crystal & space group & case & functional & remark & result \\
\hline
TiB$_{2}$ & P6/mmm, #191 & AlB$_{2}$-type, uniaxial tension along [2$\bar{1}$$\bar{1}$0], other stress components relaxed & DFT-r2SCAN & - & true axial stress σ$_{t}$ under 1% tensile strain 6.38 GPa; true axial stress σ$_{t}$ under 2.5% tensile strain 15.3 GPa; true axial stress σ$_{t}$ under 5% tensile strain 28.7 GPa; true axial stress σ$_{t}$ under 7.5% tensile strain 40.2 GPa; true axial stress σ$_{t}$ under 10% tensile strain 49.9 GPa; true axial stress σ$_{t}$ under 12.5% tensile strain 57.7 GPa \\
Ru & Fm$\bar{3}$m, #225 & under [210] uniaxial tensile stress & RPBE & past the first instability in r2SCAN & true axial stress σ$_{t}$ under 7.5% tensile strain 24.3 GPa; true axial stress σ$_{t}$ under 10% tensile strain 29.9 GPa; true axial stress σ$_{t}$ under 12.5% tensile strain 34.0 GPa; true axial stress σ$_{t}$ under 15% tensile strain 36.4 GPa; true axial stress σ$_{t}$ under 16% tensile strain 36.6 GPa; true axial stress σ$_{t}$ under 17.5% tensile strain 36.2 GPa \\